[transition-state theory with Eckart tunneling on ωB97M-V//ωB97X-D3(BJ)] gas-phase reaction Si(OCH3)3(CH2CH2CH3) + Si(OH)(OSiH3)3 → Si(OH)(OCH3)2(CH2CH2CH3) + Si(OCH3)(OSiH3)3, second reactant: a molecular model of a lone silanol; surface modeled: silica (remark: not checked against measurements; one step's saddle wasn't found in DFT): log10 of the per-collision reaction probability at 100 °C in the high-pressure limit = -18.2, log10 of the per-collision reaction probability at 200 °C in the high-pressure limit = -16.4, log10 of the per-collision reaction probability at 300 °C in the high-pressure limit = -15.2, log10 of the per-collision reaction probability at 400 °C in the high-pressure limit = -14.3
[rev-vdW-DF2] α-cristobalite SiO₂(101) slab bearing 4.9 single silanols (≡Si-OH) per square nanometer of surface, band of the Si-O stretch of OH bonded to Si (mixed with the motion of the slab's own bonds; 2 modes per cell) at the reacting site before the step O-SiH2I* + H2O → O-SiH2(OH)* + HI (earlier: SiH2I2 binds at O-H and loses I as HI), 1.6 nm² cell (remark: not checked against measurements): IR intensity per cell with the field normal to the surface = 50 km/mol
[TASK on r²SCAN geometries] GaN (P63mc) at a doping level of 2.7×10²¹ cm⁻³ (6.25% substitution of Ga by Ti), periodic array of neutral dopants, at the undoped r2SCAN lattice, site symmetry m, no spin-orbit coupling (remark: the same calculation in HSE06 missed its lab check; another form is close in energy, and other methods may prefer it; the band is ill-defined, so it's taken as rigid; dopant states pin the Fermi level, so the carrier count is an estimate): Fermi level relative to the valence band maximum = 3.659 eV, upward shift of the absorption onset energy = 0.721 eV
[HSE06 + one-dimensional multiphonon theory] baddeleyite (zirconia), Tc substitutional on Zr, net spin 2 μB at charge +1 and 3 μB at charge 0 (remark: from an extrapolated curve; other routes probably dominate; such values missed their lab check badly, and real capture can be far faster): electron trapping cross-section at 300 K, direct multiphonon mechanism, trap charge +1 before capture = 2.5e-20 cm², electron trapping cross-section at 150 K, direct multiphonon mechanism, trap charge +1 before capture = 7.5e-21 cm², electron trapping cross-section at 450 K, direct multiphonon mechanism, trap charge +1 before capture = 1.3e-19 cm², electron trapping coefficient at 300 K via direct multiphonon emission, trap charge state +1 prior to capture = 1.7e-13 cm³/s, activation energy of the electron capture cross-section near 300 K, charge state +1 = 0.08 eV
[r²SCAN+rVV10] 6-coordinate surface site on α-AlF₃(011̄2), ligand transfer F* + BBr3 → Br* + BFBr2, which hands Br to a top Al atom (originally bonded to 6 F), 1.92 nm² cell: bromine-aluminum distance in the transition-state geometry, for the bond that forms = 3.45 Å, boron-fluorine distance in the transition-state geometry, for the bond that forms = 1.32 Å, boron-bromine distance in the transition-state geometry, for the bond that breaks = 3.43 Å, fluorine-aluminum distance in the transition-state geometry, for the bond that breaks = 2.69 Å, lower bound on the imaginary frequency of the transition state = 24 cm-1
[harmonic transition-state theory on r²SCAN+rVV10//rev-vdW-DF2] step AlCl₃* → AlCl₂* + Cl* on Cl-precovered IrAl(110) (Al/Ir termination, 7.8 Cl nm⁻²), 1.02 nm² cell (remark: the same calculation in rev-vdW-DF2 missed its lab check on clean surfaces' barriers; the layer rearranges into a higher form than its reference, and a lower one may exist; only an estimate, as no saddle converged; may be too fast, as any rise to the separated fragments isn't counted): log10(reaction probability per collision from the gas) at 300 °C, site blocking by the layer ignored = -13.5
[LAK on r²SCAN geometries] anatase TiO₂ (I41/amd) doped with F on 1.56% of the O sites (9.1×10²⁰ cm⁻³), periodic array of neutral dopants, at the undoped r2SCAN lattice, no spin-orbit coupling (remark: the same calculation in HSE06 missed its lab check): optical mass for the same number of electrons added to the frozen bands of the undoped host = 0.905 mₑ, unscreened ħω_p (undoped host, rigid bands, same electron concentration) = 1.18 eV
[TASK] an N vacancy near the interface of Al2O3 on GaN(0001), 4.1 Å into the GaN from interface 1, the Ga face, (0001), of GaN against Al2O3 (remark: one site in one model; a metastable level in HSE06; the same calculation in HSE06 missed its lab check): Fermi level position above the GaN VBM where the stable charge state changes between +3 and +2 = 0.03 eV
[HSE06 on r²SCAN geometries] amorphous oxide of In and Zn in the atomic ratio 1:3, O atom (bonded to 1 In and 3 Zn; 3.84 Å from the defect) at two interstitial H from a split H2 (charge 0; as one H on metal and a hydroxyl; the metals nearest to either H are Zn at 1.6 Å, Zn at 2.3 Å, Zn at 2.4 Å, Zn at 2.4 Å and Zn at 2.6 Å) (remark: such values missed their lab check; a learned potential made the glass): electric quadrupole coupling constant C_Q of the O-17 nucleus = 2.10 MHz
[r2SCAN] hexagonal niobium disilicide (P6₂22, No. 180), Co in an interstitial position: Bader charge on Co = -1.83 e, magnetic moment on the Co atom = 0 Bohr magnetons, relaxation volume = 12.5 Å^3, shortest cobalt-silicon distance = 2.10 Å, shortest cobalt-niobium distance = 2.68 Å
[r²SCAN+rVV10] ClF₃ adsorption on fluorinated rutile-phase SnO₂(110) (4.7 F_t and 4.7 F_br per nm²), coverage 0.78 per nm², intact: minimum F-Sn distance between adsorbate F and surface Sn = 2.15 Å, largest change in Cl–F bond distance upon adsorption = 0.277 Å
[r²SCAN+rVV10] monoclinic As2Se3 (P21/c), Ni on As's site, on the 4e site with 3 Se neighbours at a mean 2.42 Å: number of unpaired electrons in the 0 charge state = 1, number of unpaired electrons in the -1 charge state = 2, number of unpaired electrons in the -3 charge state = 0.0, local magnetic moment on the Ni atom in charge state 0, within its PAW sphere = 0.79 Bohr magnetons, local magnetic moment on the Ni atom in charge state -1, within its PAW sphere = 1.27 Bohr magnetons